{"formula": "Ca₃Ga₃N₅", "sg": "P1̄", "xc": "hybrid DFT (HSE06)", "calculated least direct gap [eV]": 2.92, "calculated band gap with spin-orbit coupling [eV]": 2.92}
{"formula": "CaCl₆Cs₂Cu", "sg": "I4/mmm", "xc": "hybrid DFT (HSE06)", "calculated least direct gap [eV]": 2.55}
{"formula": "Ag4TeO5", "sg": "I4/m", "xc": "hybrid DFT (HSE06)", "calculated least direct gap [eV]": 1.01, "calculated band gap with spin-orbit coupling [eV]": 0.86, "calculated least direct gap with spin-orbit coupling [eV]": 0.99}
{"formula": "Ag2CrF6", "sg": "P-1", "xc": "hybrid DFT (HSE06)", "calculated least direct gap [eV]": 1.56}
{"formula": "C₁₂H₈Cu₃N₁₄O₆", "sg": "P1̄", "xc": "r²SCAN+rVV10", "calculated least direct gap [eV]": 1.46}
{"formula": "PRbSe₆", "sg": "Pca2₁", "xc": "hybrid DFT (HSE06)", "calculated least direct gap [eV]": 2.71, "calculated band gap with spin-orbit coupling [eV]": 2.63}
{"formula": "C₁₂H₁₇FN₂O₃", "sg": "P1̄", "xc": "hybrid DFT (HSE06)", "calculated least direct gap [eV]": 4.06, "calculated band gap with spin-orbit coupling [eV]": 4.06}
{"formula": "Ba₂C₆MgN₆O₆", "sg": "R3̄", "xc": "GW (G₀W₀@r²SCAN)", "calculated least direct gap [eV]": 6.83, "quasiparticle weight at valence top": 0.79, "quasiparticle weight at conduction bottom": 0.82, "calculated band gap with spin-orbit coupling [eV]": 6.83, "calculated least direct gap with spin-orbit coupling [eV]": 6.83}
{"formula": "BiCoO₅Pa", "sg": "C2/c", "xc": "hybrid DFT (HSE06)", "calculated least direct gap [eV]": 2.71, "calculated band gap with spin-orbit coupling [eV]": 2.47}
{"formula": "C2H6O6Zn", "sg": "P21/c", "xc": "hybrid DFT (HSE06)", "calculated least direct gap [eV]": 6.57, "calculated band gap with spin-orbit coupling [eV]": 6.53}
{"formula": "RbZnScSe3", "sg": "Cmcm", "xc": "hybrid DFT (HSE06)", "calculated least direct gap [eV]": 2.65, "calculated band gap with spin-orbit coupling [eV]": 2.49}
{"formula": "Ag₂F₄HNa", "sg": "Fmm2", "xc": "hybrid DFT (HSE06)", "calculated least direct gap [eV]": 3.51, "calculated band gap with spin-orbit coupling [eV]": 2.53}
{"formula": "monoclinic rhenium dioxide", "xc": "hybrid DFT (HSE06)", "calculated least direct gap [eV]": 1.45}
{"formula": "O₆PaTlW", "sg": "Imma", "xc": "DFT (r2SCAN)", "calculated least direct gap [eV]": 2.50, "calculated band gap with spin-orbit coupling [eV]": 2.30}
{"formula": "HfSe₅Sr₂Zn", "sg": "Cmc2₁", "xc": "hybrid DFT (HSE06)", "calculated least direct gap [eV]": 1.44, "calculated band gap with spin-orbit coupling [eV]": 1.27, "calculated least direct gap with spin-orbit coupling [eV]": 1.35}
{"formula": "HfSe₅Y₂", "sg": "Pnma", "xc": "hybrid DFT (HSE06)", "calculated least direct gap [eV]": 1.63, "calculated band gap with spin-orbit coupling [eV]": 1.51, "calculated least direct gap with spin-orbit coupling [eV]": 1.51}
{"formula": "CuNaPuS₃", "sg": "Cmcm", "xc": "hybrid DFT (HSE06)", "calculated least direct gap [eV]": 1.43}
{"formula": "Ag₂Cl₆NaNi", "sg": "P1", "xc": "hybrid DFT (HSE06)", "calculated least direct gap [eV]": 0.72}
{"formula": "Li₆O₁₁Sr₃Ta₂", "sg": "Pmma", "xc": "hybrid DFT (HSE06)", "calculated least direct gap [eV]": 5.95, "calculated band gap with spin-orbit coupling [eV]": 5.78, "calculated least direct gap with spin-orbit coupling [eV]": 5.92}
{"formula": "C₁₀H₂₀N₂O₆", "sg": "P2₁/c", "xc": "hybrid DFT (HSE06)", "calculated least direct gap [eV]": 5.38, "calculated band gap with spin-orbit coupling [eV]": 5.38}
{"formula": "Tm5As2O10Cl", "sg": "C2/m", "xc": "hybrid DFT (HSE06)", "remark": "4f levels left out", "calculated least direct gap [eV]": 4.26}
{"formula": "Ba₂Br₆Co", "sg": "P2₁/c", "xc": "hybrid DFT (HSE06)", "calculated least direct gap [eV]": 3.85}
{"formula": "AmCe₄O₁₀", "sg": "I4/mmm", "xc": "hybrid DFT (HSE06)", "calculated least direct gap [eV]": 2.26}
{"formula": "GaPd₂SbTi₂", "sg": "I4̄2d", "xc": "hybrid DFT (HSE06)", "calculated least direct gap [eV]": 0.82, "calculated band gap with spin-orbit coupling [eV]": 0.80, "calculated least direct gap with spin-orbit coupling [eV]": 0.80}